Computed values

Q: What does HSE06 give for BaK2S2 in I4/mmm, tetragonal?
A: The volume per atom is 30.1 A^3/atom.